Simulation summary

* Mo self-diffusion along the Σ7 (321)[-111] symmetric tilt grain boundary in bcc Mo: RPBE (remark: the same calculation in r2SCAN missed its lab check) Em(V_Mo) along [1̄11] 1.06 eV, Em(V_Mo) along [14̄5] 1.44 eV, Mo self-interstitial migration energy along [1̄11] 0.51 eV, Mo self-interstitial migration energy along [14̄5] 1.79 eV